Computed values

We ran r²SCAN+U on orthorhombic CsSrVF6 (#74) and found that its EFG Vzz (Cs) is 6.20 ×10²¹ V/m², its (Vxx − Vyy)/Vzz at the Cs site is 0.29, its Cs quadrupolar coupling magnitude is 0.514 MHz, its frequency of the uppermost Cs NQR line is 0.109 MHz, its EFG Vzz (Sr) is -8.41 ×10²¹ V/m² and its (Vxx − Vyy)/Vzz at the Sr site is 0.90.

When monoclinic SrMg2Ga2N4 (#8) is calculated with r2SCAN meta-GGA, the EFG Vzz (Sr) is -0.87 ×10²¹ V/m², the (Vxx − Vyy)/Vzz at the Sr site is 0.81, the Sr quadrupolar coupling magnitude is 6.39 MHz and the frequency of the uppermost Sr NQR line is 1.01 MHz.

We ran r2SCAN meta-GGA on ScCoAl2 (Cmcm) and found that its EFG Vzz (Sc) is -4.18 ×10²¹ V/m², its (Vxx − Vyy)/Vzz at the Sc site is 0.64, its Sc quadrupolar coupling magnitude is 22.2 MHz, its frequency of the uppermost Sc NQR line is 4.56 MHz, its EFG Vzz (Co) is -1.48 ×10²¹ V/m² and its (Vxx − Vyy)/Vzz at the Co site is 0.74.

When ZrSnSe3S (Pmn21) is calculated with r²SCAN+rVV10, the EFG Vzz (S) is 5.42 ×10²¹ V/m², the (Vxx − Vyy)/Vzz at the S site is 0.17, the S quadrupolar coupling magnitude is 9.09 MHz and the frequency of the uppermost S NQR line is 4.57 MHz.

We ran r²SCAN+U on monoclinic Rb3Cu2PdF9 (#5) and found that its EFG Vzz (Cu) is -22.5 ×10²¹ V/m², its (Vxx − Vyy)/Vzz at the Cu site is 0.68, its Cu quadrupolar coupling magnitude is 120 MHz and its frequency of the uppermost Cu NQR line is 64.3 MHz.

We ran r2SCAN meta-GGA on benitoite-type BaTiGe3O9 and found that its EFG Vzz (Ba) is 13.5 ×10²¹ V/m², its (Vxx − Vyy)/Vzz at the Ba site is 0.00, its Ba quadrupolar coupling magnitude is 76.8 MHz, its frequency of the uppermost Ba NQR line is 38.4 MHz, its EFG Vzz (Ti) is -0.37 ×10²¹ V/m² and its (Vxx − Vyy)/Vzz at the Ti site is 0.00.

When orthorhombic TiWB3 (#63) is calculated with r2SCAN meta-GGA, the EFG Vzz (Ti) is 1.06 ×10²¹ V/m², the (Vxx − Vyy)/Vzz at the Ti site is 0.10, the Ti quadrupolar coupling magnitude is 6.33 MHz, the frequency of the uppermost Ti NQR line is 1.35 MHz, the EFG Vzz (W) is 8.04 ×10²¹ V/m² and the (Vxx − Vyy)/Vzz at the W site is 0.18.

We ran r2SCAN meta-GGA on orthorhombic NiPdGa (#62) and found that its EFG Vzz (Ni) is 1.03 ×10²¹ V/m², its (Vxx − Vyy)/Vzz at the Ni site is 0.57, its Ni quadrupolar coupling magnitude is 4.04 MHz, its frequency of the uppermost Ni NQR line is 2.13 MHz, its EFG Vzz (Pd) is -4.12 ×10²¹ V/m² and its (Vxx − Vyy)/Vzz at the Pd site is 0.62.

When monoclinic C8H20Br2CoN4O4 (#14) is calculated with r²SCAN+rVV10, the EFG Vzz (Co) is 10.7 ×10²¹ V/m², the (Vxx − Vyy)/Vzz at the Co site is 0.42, the Co quadrupolar coupling magnitude is 108 MHz, the frequency of the uppermost Co NQR line is 22.8 MHz, the EFG Vzz (Br) is 11.0 ×10²¹ V/m² and the (Vxx − Vyy)/Vzz at the Br site is 0.29.

We ran r2SCAN meta-GGA on Eu3Ni13B2 (P6/mmm) and found that its EFG Vzz (B) is -0.53 ×10²¹ V/m², its (Vxx − Vyy)/Vzz at the B site is 0.00, its B quadrupolar coupling magnitude is 0.515 MHz and its frequency of the uppermost B NQR line is 0.258 MHz.

We ran r2SCAN meta-GGA on tetragonal Cu2ZrSb2O4Se2 (#139) and found that its EFG Vzz (Cu) is -0.99 ×10²¹ V/m², its (Vxx − Vyy)/Vzz at the Cu site is 0.00, its Cu quadrupolar coupling magnitude is 5.28 MHz, its frequency of the uppermost Cu NQR line is 2.64 MHz, its EFG Vzz (Zr) is 0.93 ×10²¹ V/m² and its (Vxx − Vyy)/Vzz at the Zr site is 0.00.

When Ca2Zn4Ga3Al (P-4m2) is calculated with r2SCAN meta-GGA, the EFG Vzz (Ca) is 1.22 ×10²¹ V/m², the (Vxx − Vyy)/Vzz at the Ca site is 0.26, the Ca quadrupolar coupling magnitude is 1.20 MHz, the frequency of the uppermost Ca NQR line is 0.256 MHz, the EFG Vzz (Al) is -1.69 ×10²¹ V/m² and the (Vxx − Vyy)/Vzz at the Al site is 0.00.

When La2Mo2Si2C (C2/m) is calculated with r2SCAN meta-GGA, the EFG Vzz (La) is -2.44 ×10²¹ V/m², the (Vxx − Vyy)/Vzz at the La site is 0.83, the La quadrupolar coupling magnitude is 12.2 MHz, the frequency of the uppermost La NQR line is 2.41 MHz, the EFG Vzz (Mo) is 8.05 ×10²¹ V/m² and the (Vxx − Vyy)/Vzz at the Mo site is 0.87.

We ran r²SCAN+rVV10 on orthorhombic ordered CsMg0.5Zn0.5Sb (#72) and found that its EFG Vzz (Sb) is -7.01 ×10²¹ V/m², its (Vxx − Vyy)/Vzz at the Sb site is 0.29, its Sb quadrupolar coupling magnitude is 92.0 MHz and its frequency of the uppermost Sb NQR line is 27.2 MHz.

When monoclinic Nb2Mo8Ga (#12) is calculated with r2SCAN meta-GGA, the EFG Vzz (Nb) is -2.51 ×10²¹ V/m², the (Vxx − Vyy)/Vzz at the Nb site is 0.74, the Nb quadrupolar coupling magnitude is 19.4 MHz, the frequency of the uppermost Nb NQR line is 3.08 MHz, the EFG Vzz (Ga) is 2.01 ×10²¹ V/m² and the (Vxx − Vyy)/Vzz at the Ga site is 0.14.

When La3ZnSi2 (Pnma) is calculated with r2SCAN meta-GGA, the EFG Vzz (Zn) is 1.95 ×10²¹ V/m², the (Vxx − Vyy)/Vzz at the Zn site is 0.18, the Zn quadrupolar coupling magnitude is 5.77 MHz and the frequency of the uppermost Zn NQR line is 1.72 MHz.

We ran r2SCAN meta-GGA on CeCoGa5 (P4/mmm) and found that its EFG Vzz (Co) is -1.54 ×10²¹ V/m², its (Vxx − Vyy)/Vzz at the Co site is 0.00, its Co quadrupolar coupling magnitude is 15.6 MHz and its frequency of the uppermost Co NQR line is 3.35 MHz.

When tetragonal TiFe3Rh4 (#123) is calculated with r2SCAN meta-GGA, the EFG Vzz (Ti) is -0.07 ×10²¹ V/m², the (Vxx − Vyy)/Vzz at the Ti site is 0.00, the Ti quadrupolar coupling magnitude is 0.408 MHz, the frequency of the uppermost Ti NQR line is 0.088 MHz, the EFG Vzz (Rh) is -3.60 ×10²¹ V/m² and the (Vxx − Vyy)/Vzz at the Rh site is 0.15.

We ran r²SCAN+rVV10 on triclinic C26H36N2O2 (#2) and found that its EFG Vzz (O) is 14.0 ×10²¹ V/m², its (Vxx − Vyy)/Vzz at the O site is 0.71, its O quadrupolar coupling magnitude is 8.65 MHz, its frequency of the uppermost O NQR line is 2.40 MHz, its EFG Vzz (N) is -10.5 ×10²¹ V/m² and its (Vxx − Vyy)/Vzz at the N site is 0.04.

We ran r²SCAN+rVV10 on CsYCdS3 (Cmcm) and found that its EFG Vzz (Cs) is 6.67 ×10²¹ V/m², its (Vxx − Vyy)/Vzz at the Cs site is 0.22, its Cs quadrupolar coupling magnitude is 0.553 MHz, its frequency of the uppermost Cs NQR line is 0.118 MHz, its EFG Vzz (Y) is 4.23 ×10²¹ V/m² and its (Vxx − Vyy)/Vzz at the Y site is 0.67.

When YZr2Al2 (P4/mbm) is calculated with r2SCAN meta-GGA, the EFG Vzz (Y) is 9.88 ×10²¹ V/m², the (Vxx − Vyy)/Vzz at the Y site is 0.00, the EFG Vzz (Zr) is -12.3 ×10²¹ V/m², the (Vxx − Vyy)/Vzz at the Zr site is 0.57, the Zr quadrupolar coupling magnitude is 52.1 MHz and the frequency of the uppermost Zr NQR line is 14.8 MHz.

When orthorhombic YAg4Ga2 (#65) is calculated with r2SCAN meta-GGA, the EFG Vzz (Y) is 3.86 ×10²¹ V/m², the (Vxx − Vyy)/Vzz at the Y site is 0.20, the EFG Vzz (Ga) is -1.35 ×10²¹ V/m², the (Vxx − Vyy)/Vzz at the Ga site is 0.99, the Ga quadrupolar coupling magnitude is 5.59 MHz and the frequency of the uppermost Ga NQR line is 3.22 MHz.

When tetragonal CsNaHgSe (#129) is calculated with r²SCAN+rVV10, the EFG Vzz (Cs) is 12.1 ×10²¹ V/m², the (Vxx − Vyy)/Vzz at the Cs site is 0.00, the Cs quadrupolar coupling magnitude is 1.01 MHz, the frequency of the uppermost Cs NQR line is 0.215 MHz, the EFG Vzz (Na) is 0.16 ×10²¹ V/m² and the (Vxx − Vyy)/Vzz at the Na site is 0.00.

When orthorhombic Ti5MnRu6 (#71) is calculated with r2SCAN meta-GGA, the EFG Vzz (Mn) is -0.09 ×10²¹ V/m², the (Vxx − Vyy)/Vzz at the Mn site is 0.51, the Mn quadrupolar coupling magnitude is 0.732 MHz and the frequency of the uppermost Mn NQR line is 0.210 MHz.

When orthorhombic ordered ZrAsTe0.5Se0.5 (#44) is calculated with r2SCAN meta-GGA, the EFG Vzz (Se) is 1.06 ×10²¹ V/m² and the (Vxx − Vyy)/Vzz at the Se site is 0.59.

We ran r2SCAN meta-GGA on monoclinic BaAgZnF7 (#14) and found that its EFG Vzz (Ag) is -1.95 ×10²¹ V/m², its (Vxx − Vyy)/Vzz at the Ag site is 0.08, its EFG Vzz (Ba) is -4.96 ×10²¹ V/m², its (Vxx − Vyy)/Vzz at the Ba site is 0.89, its Ba quadrupolar coupling magnitude is 28.3 MHz and its frequency of the uppermost Ba NQR line is 15.9 MHz.

When hexagonal CsV3O6(SeO3)2 (#173) is calculated with r2SCAN meta-GGA, the EFG Vzz (Cs) is -0.122 ×10²¹ V/m², the (Vxx − Vyy)/Vzz at the Cs site is 0.00, the Cs quadrupolar coupling magnitude is 0.010 MHz, the frequency of the uppermost Cs NQR line is 0.002 MHz, the EFG Vzz (V) is -6.42 ×10²¹ V/m² and the (Vxx − Vyy)/Vzz at the V site is 0.62.

We ran r2SCAN meta-GGA on rhombohedral Sc4In3 (#148) and found that its EFG Vzz (In) is -4.91 ×10²¹ V/m², its (Vxx − Vyy)/Vzz at the In site is 0.97, its In quadrupolar coupling magnitude is 91.7 MHz and its frequency of the uppermost In NQR line is 14.1 MHz.

When orthorhombic Mg3Pt4Ge4 (#71) is calculated with r2SCAN meta-GGA, the EFG Vzz (Ge) is -7.94 ×10²¹ V/m², the (Vxx − Vyy)/Vzz at the Ge site is 0.65, the Ge quadrupolar coupling magnitude is 37.6 MHz and the frequency of the uppermost Ge NQR line is 6.05 MHz.

When Ba2AcUO6 (P21/c) is calculated with r²SCAN+U, the EFG Vzz (Ba) is -9.21 ×10²¹ V/m², the (Vxx − Vyy)/Vzz at the Ba site is 0.16, the Ba quadrupolar coupling magnitude is 52.5 MHz, the frequency of the uppermost Ba NQR line is 26.4 MHz, the EFG Vzz (Ac) is 10.9 ×10²¹ V/m² and the (Vxx − Vyy)/Vzz at the Ac site is 0.15.

We ran r2SCAN meta-GGA on BaMoTeO5F2 (P21/c) and found that its EFG Vzz (Ba) is -7.40 ×10²¹ V/m², its (Vxx − Vyy)/Vzz at the Ba site is 0.57, its Ba quadrupolar coupling magnitude is 42.2 MHz, its frequency of the uppermost Ba NQR line is 22.2 MHz, its EFG Vzz (Mo) is 4.76 ×10²¹ V/m² and its (Vxx − Vyy)/Vzz at the Mo site is 0.65.

We ran r2SCAN meta-GGA on monoclinic Ta12MoO33 (#5) and found that its EFG Vzz (Mo) is 7.40 ×10²¹ V/m², its (Vxx − Vyy)/Vzz at the Mo site is 0.21, its Mo quadrupolar coupling magnitude is 3.94 MHz and its frequency of the uppermost Mo NQR line is 1.17 MHz.